Simulation summary

| Crystal | Space group | Functional | Result |
|---|---|---|---|
| tetragonal YSc4Mg15 | P4/mmm, #123 | r2SCAN | partial DOS of Y 4d states at EF per eV and Y atom 2.17; partial DOS of Sc 3d states at EF per eV and Sc atom 2.27 |
| La6AgAu5 | Immm | r2SCAN | partial DOS of La 5d states at EF per eV and La atom 1.02; partial DOS of La 4f states at EF per eV and La atom 0.13; partial DOS of Ag 4d states at EF per eV and Ag atom 0.067; partial DOS of Au 5d states at EF per eV and Au atom 0.091 |
| Pd7Pt5 | Cm | r2SCAN | partial DOS of Pd 4d states at EF per eV and Pd atom 1.33; partial DOS of Pt 5d states at EF per eV and Pt atom 1.52 |
| cubic ScNiPdSn | F-43m, #216 | r2SCAN | partial DOS of Sc 3d states at EF per eV and Sc atom 0.50; partial DOS of Ni 3d states at EF per eV and Ni atom 0.60; partial DOS of Pd 4d states at EF per eV and Pd atom 0.25; partial DOS of Sn 5s states at EF per eV and Sn atom 0.032; partial DOS of Sn 5p states at EF per eV and Sn atom 0.42 |
| orthorhombic La3SbP2 | Immm, #71 | r²SCAN+rVV10 | partial DOS of La 5d states at EF per eV and La atom 0.054; partial DOS of La 4f states at EF per eV and La atom 0.011; partial DOS of Sb 5s states at EF per eV and Sb atom 0.00; partial DOS of Sb 5p states at EF per eV and Sb atom 0.079; partial DOS of P 3p states at EF per eV and P atom 0.029 |
| orthorhombic CuPSe | Pnma, #62 | r2SCAN | partial DOS of Cu 3d states at EF per eV and Cu atom 0.092; partial DOS of P 3p states at EF per eV and P atom 0.21; partial DOS of Se 4p states at EF per eV and Se atom 0.15 |
| monoclinic Ag2Sb | C2/m, #12 | r2SCAN | partial DOS of Ag 4d states at EF per eV and Ag atom 0.057; partial DOS of Sb 5s states at EF per eV and Sb atom 0.039; partial DOS of Sb 5p states at EF per eV and Sb atom 0.63 |
| Y3GeC | Cmcm | r2SCAN | partial DOS of Y 4d states at EF per eV and Y atom 0.49; partial DOS of Ge 4s states at EF per eV and Ge atom 0.010; partial DOS of Ge 4p states at EF per eV and Ge atom 0.21; partial DOS of C 2p states at EF per eV and C atom 0.053 |
| MgGaSn2 | P4/mmm | r2SCAN | partial DOS of Ga 4s states at EF per eV and Ga atom 0.13; partial DOS of Ga 4p states at EF per eV and Ga atom 0.21; partial DOS of Sn 5s states at EF per eV and Sn atom 0.075; partial DOS of Sn 5p states at EF per eV and Sn atom 0.44 |
| hexagonal Zr6TiGa2 | P-62m, #189 | r2SCAN | partial DOS of Zr 4d states at EF per eV and Zr atom 0.84; partial DOS of Ti 3d states at EF per eV and Ti atom 0.44; partial DOS of Ga 4s states at EF per eV and Ga atom 0.017; partial DOS of Ga 4p states at EF per eV and Ga atom 0.31 |
| tetragonal LaIrSiP | P4/nmm, #129 | r2SCAN | partial DOS of La 5d states at EF per eV and La atom 0.36; partial DOS of La 4f states at EF per eV and La atom 0.090; partial DOS of Ir 5d states at EF per eV and Ir atom 0.26; partial DOS of Si 3p states at EF per eV and Si atom 0.15; partial DOS of P 3p states at EF per eV and P atom 0.25 |
| tetragonal Pd3Al2 | I4/mmm, #139 | r2SCAN | partial DOS of Pd 4d states at EF per eV and Pd atom 0.20; partial DOS of Al 3p states at EF per eV and Al atom 0.29 |